Computed values

Crystal	Space group	System	Method	Remark	Result
L21 Ni₂ZrSn	-	r2SCAN-relaxed structure	PBEsol + Boltzmann transport with a constant relaxation time	the same calculation in r2SCAN missed its lab check on Hall coefficients for a constant mean free path	ordinary weak-field Hall coefficient at 295 K (negative if electron-like) 1.77 ×10⁻¹⁰ m³/C
Heusler ScPd₂Ga	-	r2SCAN-relaxed structure	r2SCAN + SOC + Boltzmann transport with a constant mean free path	the same calculation in r2SCAN missed its lab check; the lattice has imaginary phonons at 295 K in one or more functionals	ordinary weak-field Hall coefficient at 295 K (negative if electron-like) 1.00 ×10⁻¹⁰ m³/C
CrB-type strontium monosilicide	Cmcm	after r2SCAN structural relaxation, unit cell with c < a < b	r2SCAN + Boltzmann transport with a constant relaxation time	this method missed its lab check on Hall coefficients for a constant mean free path; the mean Hall coefficient's sign depends on the scattering that is assumed; so anisotropic that a polycrystal's value can lie far from the mean	ordinary weak-field Hall coefficient at 295 K (negative if electron-like) (field along a) -12.6 ×10⁻¹⁰ m³/C; ordinary weak-field Hall coefficient at 295 K (negative if electron-like) (field along b) 32.7 ×10⁻¹⁰ m³/C; ordinary weak-field Hall coefficient at 295 K (negative if electron-like) (field along c) 7.11 ×10⁻¹⁰ m³/C; ordinary weak-field Hall coefficient at 295 K (negative if electron-like) (averaged over directions) 9.06 ×10⁻¹⁰ m³/C
ScIrGe	Pnma	r2SCAN-optimized geometry with lattice parameters b < a < c	LAK + Boltzmann transport with a constant mean free path	the same calculation in r2SCAN missed its lab check; the mean Hall coefficient's sign depends on the scattering that is assumed	ordinary weak-field Hall coefficient at 295 K (negative if electron-like) (field along a) 16.4 ×10⁻¹⁰ m³/C; ordinary weak-field Hall coefficient at 295 K (negative if electron-like) (field along b) 0.050 ×10⁻¹⁰ m³/C; ordinary weak-field Hall coefficient at 295 K (negative if electron-like) (field along c) -26.7 ×10⁻¹⁰ m³/C; ordinary weak-field Hall coefficient at 295 K (negative if electron-like) (averaged over directions) -3.40 ×10⁻¹⁰ m³/C
MgCu₄In	F4̄3m	r2SCAN-relaxed structure	LAK + Boltzmann transport with a constant mean free path	the same calculation in r2SCAN missed its lab check; the mean Hall coefficient's sign depends on the scattering that is assumed	ordinary weak-field Hall coefficient at 295 K (negative if electron-like) 0.812 ×10⁻¹⁰ m³/C
Sr4Bi3	I-43d	r2SCAN structure	HSE06 + Boltzmann transport with a constant mean free path	the same calculation in r2SCAN missed its lab check; without dispersion, so weakly bound layers or chains may lie too far apart	ordinary weak-field Hall coefficient at 295 K (negative if electron-like) 16.4 ×10⁻¹⁰ m³/C
YRu₂P₂	I4/mmm	r2SCAN-relaxed structure	r2SCAN + Boltzmann transport with a constant mean free path	this method missed its lab check	ordinary weak-field Hall coefficient at 295 K (negative if electron-like) (field along a) 4.99 ×10⁻¹⁰ m³/C; ordinary weak-field Hall coefficient at 295 K (negative if electron-like) (field along c) 2.78 ×10⁻¹⁰ m³/C; ordinary weak-field Hall coefficient at 295 K (negative if electron-like) (averaged over directions) 4.25 ×10⁻¹⁰ m³/C
LaMg2Pd	Cmcm	r2SCAN structure, axes a < c < b	r2SCAN + SOC + Boltzmann transport with a constant mean free path	the same calculation in r2SCAN missed its lab check; the mean Hall coefficient's sign depends on the scattering that is assumed; so anisotropic that a polycrystal's value can lie far from the mean	ordinary weak-field Hall coefficient at 295 K (negative if electron-like) (field along a) 6.89 ×10⁻¹⁰ m³/C; ordinary weak-field Hall coefficient at 295 K (negative if electron-like) (field along b) -2.22 ×10⁻¹⁰ m³/C; ordinary weak-field Hall coefficient at 295 K (negative if electron-like) (field along c) -3.79 ×10⁻¹⁰ m³/C; ordinary weak-field Hall coefficient at 295 K (negative if electron-like) (averaged over directions) 0.292 ×10⁻¹⁰ m³/C
RhB	P63/mmc	r2SCAN structure	HSE06 + Boltzmann transport with a constant mean free path	the same calculation in r2SCAN missed its lab check; a component's sign depends on the scattering that is assumed	ordinary weak-field Hall coefficient at 295 K (negative if electron-like) (field along a) 1.52 ×10⁻¹⁰ m³/C; ordinary weak-field Hall coefficient at 295 K (negative if electron-like) (field along c) 0.622 ×10⁻¹⁰ m³/C; ordinary weak-field Hall coefficient at 295 K (negative if electron-like) (averaged over directions) 1.22 ×10⁻¹⁰ m³/C
TaRh₂	Pnma	r2SCAN-optimized geometry with lattice parameters b < a < c	r2SCAN + Boltzmann transport with a constant mean free path	this method missed its lab check	ordinary weak-field Hall coefficient at 295 K (negative if electron-like) (field along a) 2.92 ×10⁻¹⁰ m³/C; ordinary weak-field Hall coefficient at 295 K (negative if electron-like) (field along b) 8.01 ×10⁻¹⁰ m³/C; ordinary weak-field Hall coefficient at 295 K (negative if electron-like) (field along c) 11.4 ×10⁻¹⁰ m³/C; ordinary weak-field Hall coefficient at 295 K (negative if electron-like) (averaged over directions) 7.43 ×10⁻¹⁰ m³/C
La₂PI₂	P3̄m1	r2SCAN-relaxed structure	r2SCAN + Boltzmann transport with a constant relaxation time	this method missed its lab check on Hall coefficients for a constant mean free path; without dispersion, so weakly bound layers or chains may lie too far apart; so anisotropic that a polycrystal's value can lie far from the mean; numerically unsure, as it hardly conducts in one direction	ordinary weak-field Hall coefficient at 295 K (negative if electron-like) (field along a) -3.99 ×10⁻¹⁰ m³/C; ordinary weak-field Hall coefficient at 295 K (negative if electron-like) (field along c) -8.58 ×10⁻¹⁰ m³/C; ordinary weak-field Hall coefficient at 295 K (negative if electron-like) (averaged over directions) -5.52 ×10⁻¹⁰ m³/C
La₃Pt₄	R3̄	r2SCAN-relaxed structure	r2SCAN + SOC + Boltzmann transport with a constant mean free path	the same calculation in r2SCAN missed its lab check; the mean Hall coefficient's sign depends on the scattering that is assumed	ordinary weak-field Hall coefficient at 295 K (negative if electron-like) (field along a) -4.99 ×10⁻¹⁰ m³/C; ordinary weak-field Hall coefficient at 295 K (negative if electron-like) (field along c) 6.30 ×10⁻¹⁰ m³/C; ordinary weak-field Hall coefficient at 295 K (negative if electron-like) (averaged over directions) -1.23 ×10⁻¹⁰ m³/C
Mg₃Pt₂Al	Fd3̄m	r2SCAN-relaxed structure	PBEsol + Boltzmann transport with a constant relaxation time	the same calculation in r2SCAN missed its lab check on Hall coefficients for a constant mean free path	ordinary weak-field Hall coefficient at 295 K (negative if electron-like) -1.91 ×10⁻¹⁰ m³/C
AuCu3-type LaTl₃	-	r2SCAN-relaxed structure	r2SCAN + Boltzmann transport with a constant relaxation time	this method missed its lab check on Hall coefficients for a constant mean free path; the mean Hall coefficient's sign depends on the scattering that is assumed	ordinary weak-field Hall coefficient at 295 K (negative if electron-like) -3.25 ×10⁻¹⁰ m³/C
CaGa4	I4/mmm	r2SCAN structure	PBEsol + Boltzmann transport with a constant relaxation time	the same calculation in r2SCAN missed its lab check on Hall coefficients for a constant mean free path; so anisotropic that a polycrystal's value can lie far from the mean	ordinary weak-field Hall coefficient at 295 K (negative if electron-like) (field along a) -0.188 ×10⁻¹⁰ m³/C; ordinary weak-field Hall coefficient at 295 K (negative if electron-like) (field along c) 4.75 ×10⁻¹⁰ m³/C; ordinary weak-field Hall coefficient at 295 K (negative if electron-like) (averaged over directions) 1.46 ×10⁻¹⁰ m³/C
L12 YIn₃	-	r2SCAN-relaxed structure	HSE06 + Boltzmann transport with a constant relaxation time	the same calculation in r2SCAN missed its lab check on Hall coefficients for a constant mean free path	ordinary weak-field Hall coefficient at 295 K (negative if electron-like) -3.52 ×10⁻¹⁰ m³/C
Zr5AgPb3	P63/mcm	r2SCAN structure	HSE06 + Boltzmann transport with a constant relaxation time	the same calculation in r2SCAN missed its lab check on Hall coefficients for a constant mean free path; the mean Hall coefficient's sign depends on the scattering that is assumed; so anisotropic that a polycrystal's value can lie far from the mean	ordinary weak-field Hall coefficient at 295 K (negative if electron-like) (field along a) -4.88 ×10⁻¹⁰ m³/C; ordinary weak-field Hall coefficient at 295 K (negative if electron-like) (field along c) 7.63 ×10⁻¹⁰ m³/C; ordinary weak-field Hall coefficient at 295 K (negative if electron-like) (averaged over directions) -0.706 ×10⁻¹⁰ m³/C
HfOsGe	P6̄2m	r2SCAN-relaxed structure	r2SCAN + Boltzmann transport with a constant relaxation time	this method missed its lab check on Hall coefficients for a constant mean free path; a component's sign depends on the scattering that is assumed; so anisotropic that a polycrystal's value can lie far from the mean	ordinary weak-field Hall coefficient at 295 K (negative if electron-like) (field along a) 0.888 ×10⁻¹⁰ m³/C; ordinary weak-field Hall coefficient at 295 K (negative if electron-like) (field along c) -18.7 ×10⁻¹⁰ m³/C; ordinary weak-field Hall coefficient at 295 K (negative if electron-like) (averaged over directions) -5.63 ×10⁻¹⁰ m³/C
Zr₅Sn₃Se	P6₃/mcm	r2SCAN-relaxed structure	r2SCAN + SOC + Boltzmann transport with a constant mean free path	the same calculation in r2SCAN missed its lab check; the mean Hall coefficient's sign depends on the scattering that is assumed; so anisotropic that a polycrystal's value can lie far from the mean	ordinary weak-field Hall coefficient at 295 K (negative if electron-like) (field along a) 6.10 ×10⁻¹⁰ m³/C; ordinary weak-field Hall coefficient at 295 K (negative if electron-like) (field along c) -5.80 ×10⁻¹⁰ m³/C; ordinary weak-field Hall coefficient at 295 K (negative if electron-like) (averaged over directions) 2.13 ×10⁻¹⁰ m³/C
ScPtZn	Cmcm	r2SCAN structure, axes a < c < b	LAK + Boltzmann transport with a constant relaxation time	the same calculation in r2SCAN missed its lab check on Hall coefficients for a constant mean free path; a component's sign depends on the scattering that is assumed	ordinary weak-field Hall coefficient at 295 K (negative if electron-like) (field along a) 0.356 ×10⁻¹⁰ m³/C; ordinary weak-field Hall coefficient at 295 K (negative if electron-like) (field along b) 0.597 ×10⁻¹⁰ m³/C; ordinary weak-field Hall coefficient at 295 K (negative if electron-like) (field along c) -0.502 ×10⁻¹⁰ m³/C; ordinary weak-field Hall coefficient at 295 K (negative if electron-like) (averaged over directions) 0.150 ×10⁻¹⁰ m³/C
SnNb₃S₆	P6₃/mcm	r2SCAN-relaxed structure	HSE06 + Boltzmann transport with a constant mean free path	the same calculation in r2SCAN missed its lab check; so anisotropic that a polycrystal's value can lie far from the mean; numerically unsure, as it hardly conducts in one direction	ordinary weak-field Hall coefficient at 295 K (negative if electron-like) (field along a) 10.5 ×10⁻¹⁰ m³/C; ordinary weak-field Hall coefficient at 295 K (negative if electron-like) (field along c) 15.9 ×10⁻¹⁰ m³/C; ordinary weak-field Hall coefficient at 295 K (negative if electron-like) (averaged over directions) 12.3 ×10⁻¹⁰ m³/C
Sc₃RuC₄	C2/m	crystal structure from r²SCAN, cell edges b, c, a in order of increasing length	PBEsol + Boltzmann transport with a constant relaxation time	the same calculation in r2SCAN missed its lab check on Hall coefficients for a constant mean free path; the mean Hall coefficient's sign depends on the scattering that is assumed; so anisotropic that a polycrystal's value can lie far from the mean	ordinary weak-field Hall coefficient at 295 K (negative if electron-like) (averaged over directions) 3.21 ×10⁻¹⁰ m³/C
Li₂CuSn₂	I4₁/amd	r2SCAN-relaxed structure	r2SCAN + SOC + Boltzmann transport with a constant relaxation time	the same calculation in r2SCAN missed its lab check on Hall coefficients for a constant mean free path	ordinary weak-field Hall coefficient at 295 K (negative if electron-like) (field along a) 3.32 ×10⁻¹⁰ m³/C; ordinary weak-field Hall coefficient at 295 K (negative if electron-like) (field along c) 1.34 ×10⁻¹⁰ m³/C; ordinary weak-field Hall coefficient at 295 K (negative if electron-like) (averaged over directions) 2.67 ×10⁻¹⁰ m³/C
Pd₇Se₂	P2₁/c	r2SCAN-optimized geometry with lattice parameters b < a < c	LAK + Boltzmann transport with a constant relaxation time	the same calculation in r2SCAN missed its lab check on Hall coefficients for a constant mean free path; the mean Hall coefficient's sign depends on the scattering that is assumed	ordinary weak-field Hall coefficient at 295 K (negative if electron-like) (averaged over directions) 0.682 ×10⁻¹⁰ m³/C
YPtAl	Pnma	r2SCAN-optimized geometry with lattice parameters b < a < c	r2SCAN + Boltzmann transport with a constant mean free path	this method missed its lab check; the mean Hall coefficient's sign depends on the scattering that is assumed; the bands' parts of the mean Hall coefficient nearly cancel, so unequal scattering could change even its sign	ordinary weak-field Hall coefficient at 295 K (negative if electron-like) (field along a) -0.951 ×10⁻¹⁰ m³/C; ordinary weak-field Hall coefficient at 295 K (negative if electron-like) (field along b) -4.46 ×10⁻¹⁰ m³/C; ordinary weak-field Hall coefficient at 295 K (negative if electron-like) (field along c) 2.45 ×10⁻¹⁰ m³/C; ordinary weak-field Hall coefficient at 295 K (negative if electron-like) (averaged over directions) -0.987 ×10⁻¹⁰ m³/C
ScRu2	P63/mmc	r2SCAN structure	PBEsol + Boltzmann transport with a constant mean free path	the same calculation in r2SCAN missed its lab check; a component's sign depends on the scattering that is assumed; so anisotropic that a polycrystal's value can lie far from the mean	ordinary weak-field Hall coefficient at 295 K (negative if electron-like) (field along a) 2.01 ×10⁻¹⁰ m³/C; ordinary weak-field Hall coefficient at 295 K (negative if electron-like) (field along c) -1.27 ×10⁻¹⁰ m³/C; ordinary weak-field Hall coefficient at 295 K (negative if electron-like) (averaged over directions) 0.915 ×10⁻¹⁰ m³/C
Ca₂Pd₂Cd	Immm	structure optimized with r2SCAN, axes chosen so that c > b > a	r2SCAN + SOC + Boltzmann transport with a constant mean free path	the same calculation in r2SCAN missed its lab check	ordinary weak-field Hall coefficient at 295 K (negative if electron-like) (field along a) -0.136 ×10⁻¹⁰ m³/C; ordinary weak-field Hall coefficient at 295 K (negative if electron-like) (field along b) -0.229 ×10⁻¹⁰ m³/C; ordinary weak-field Hall coefficient at 295 K (negative if electron-like) (field along c) -0.814 ×10⁻¹⁰ m³/C; ordinary weak-field Hall coefficient at 295 K (negative if electron-like) (averaged over directions) -0.393 ×10⁻¹⁰ m³/C
ZrCu₂P₂	P3̄m1	r2SCAN-relaxed structure	LAK + Boltzmann transport with a constant relaxation time	the same calculation in r2SCAN missed its lab check on Hall coefficients for a constant mean free path; the mean Hall coefficient's sign depends on the scattering that is assumed	ordinary weak-field Hall coefficient at 295 K (negative if electron-like) (field along a) -4.65 ×10⁻¹⁰ m³/C; ordinary weak-field Hall coefficient at 295 K (negative if electron-like) (field along c) 25.3 ×10⁻¹⁰ m³/C; ordinary weak-field Hall coefficient at 295 K (negative if electron-like) (averaged over directions) 5.33 ×10⁻¹⁰ m³/C
Y₂Mo₃Si₄	P2₁/c	after r2SCAN structural relaxation, unit cell with c < a < b	r2SCAN + Boltzmann transport with a constant relaxation time	this method missed its lab check on Hall coefficients for a constant mean free path	ordinary weak-field Hall coefficient at 295 K (negative if electron-like) (averaged over directions) -12.2 ×10⁻¹⁰ m³/C
Ni6Si2B	P-62m	r2SCAN structure	LAK + Boltzmann transport with a constant relaxation time	the same calculation in r2SCAN missed its lab check on Hall coefficients for a constant mean free path; so anisotropic that a polycrystal's value can lie far from the mean	ordinary weak-field Hall coefficient at 295 K (negative if electron-like) (field along a) 1.59 ×10⁻¹⁰ m³/C; ordinary weak-field Hall coefficient at 295 K (negative if electron-like) (field along c) -1.82 ×10⁻¹⁰ m³/C; ordinary weak-field Hall coefficient at 295 K (negative if electron-like) (averaged over directions) 0.453 ×10⁻¹⁰ m³/C
LiSrGe₂	Pnma	r2SCAN-optimized geometry with lattice parameters b < a < c	r2SCAN + SOC + Boltzmann transport with a constant relaxation time	the same calculation in r2SCAN missed its lab check on Hall coefficients for a constant mean free path; a component's sign depends on the scattering that is assumed; so anisotropic that a polycrystal's value can lie far from the mean	ordinary weak-field Hall coefficient at 295 K (negative if electron-like) (field along a) -1.19 ×10⁻¹⁰ m³/C; ordinary weak-field Hall coefficient at 295 K (negative if electron-like) (field along b) -6.07 ×10⁻¹⁰ m³/C; ordinary weak-field Hall coefficient at 295 K (negative if electron-like) (field along c) 2.28 ×10⁻¹⁰ m³/C; ordinary weak-field Hall coefficient at 295 K (negative if electron-like) (averaged over directions) -1.66 ×10⁻¹⁰ m³/C
tetragonal Nb₅Ge₃	-	r2SCAN-relaxed structure	HSE06 + Boltzmann transport with a constant relaxation time	the same calculation in r2SCAN missed its lab check on Hall coefficients for a constant mean free path	ordinary weak-field Hall coefficient at 295 K (negative if electron-like) (field along a) -11.0 ×10⁻¹⁰ m³/C; ordinary weak-field Hall coefficient at 295 K (negative if electron-like) (field along c) -4.93 ×10⁻¹⁰ m³/C; ordinary weak-field Hall coefficient at 295 K (negative if electron-like) (averaged over directions) -9.00 ×10⁻¹⁰ m³/C